| formula | symmetry | functional | remark | directional harmonic mean hole mass ⟨1/mh*⟩⁻¹ [m_e] |
|---|---|---|---|---|
| Rb2ZrCl2I4 | C2/m | DFT-r2SCAN | doubtful | 1.317 |
| Mg₄BaO₅ | C2/m, #12 | r2SCAN+D4 | - | 1.057 |